YLa₆Ca (P4/mmm)
functional: DFT-r2SCAN
plasma energy: 1.78 eV
√⟨v_F²⟩: 2.57 ×10⁵ m/s
ρ0λ product: 44.6 ×10⁻¹⁶ Ω m²
ħω_p,min: 1.59 eV
plasma frequency along the direction where it is highest: 1.87 eV
ρλ along the most favorable axis: 40.8 ×10⁻¹⁶ Ω m²

K₄P₃ (Cmcm)
functional: r²SCAN+rVV10
plasma energy: 1.39 eV
√⟨v_F²⟩: 2.77 ×10⁵ m/s
ρ0λ product: 73.9 ×10⁻¹⁶ Ω m²
ħω_p,min: 0.36 eV
plasma frequency along the direction where it is highest: 2.25 eV
ρλ along the most favorable axis: 28.7 ×10⁻¹⁶ Ω m²

Mn₄CaP₁₂ (Im-3)
functional: DFT-r2SCAN
plasma energy: 1.84 eV
√⟨v_F²⟩: 2.63 ×10⁵ m/s
ρ0λ product: 41.2 ×10⁻¹⁶ Ω m²
transport spin polarisation: -67 %

SrYIn4O8 (R3m)
functional: DFT-r2SCAN
plasma energy: 2.36 eV
√⟨v_F²⟩: 5.38 ×10⁵ m/s
ρ0λ product: 48.9 ×10⁻¹⁶ Ω m²
ħω_p,min: 2.15 eV
plasma frequency along the direction where it is highest: 2.72 eV
ρλ along the most favorable axis: 38.0 ×10⁻¹⁶ Ω m²

SnV₄C₂P (P-6m2)
functional: DFT-r2SCAN
plasma energy: 2.93 eV
√⟨v_F²⟩: 2.68 ×10⁵ m/s
ρ0λ product: 17.3 ×10⁻¹⁶ Ω m²
ħω_p,min: 2.16 eV
plasma frequency along the direction where it is highest: 3.25 eV
ρλ along the most favorable axis: 14.3 ×10⁻¹⁶ Ω m²

LaScCo10 (Pmmm)
functional: DFT-r2SCAN
plasma energy: 3.45 eV
√⟨v_F²⟩: 2.85 ×10⁵ m/s
ρ0λ product: 17.2 ×10⁻¹⁶ Ω m²
ħω_p,min: 2.82 eV
plasma frequency along the direction where it is highest: 4.05 eV
ρλ along the most favorable axis: 14.2 ×10⁻¹⁶ Ω m²

CuPd₂Mg₃Y₃ (P-62m)
functional: DFT-r2SCAN
plasma energy: 3.68 eV
√⟨v_F²⟩: 3.83 ×10⁵ m/s
ρ0λ product: 15.5 ×10⁻¹⁶ Ω m²
ħω_p,min: 2.90 eV
plasma frequency along the direction where it is highest: 4.88 eV
ρλ along the most favorable axis: 8.77 ×10⁻¹⁶ Ω m²

PdNi₂Y₂ (Immm)
functional: DFT-r2SCAN
plasma energy: 3.92 eV
√⟨v_F²⟩: 3.62 ×10⁵ m/s
ρ0λ product: 12.8 ×10⁻¹⁶ Ω m²
ħω_p,min: 3.42 eV
plasma frequency along the direction where it is highest: 4.27 eV
ρλ along the most favorable axis: 10.7 ×10⁻¹⁶ Ω m²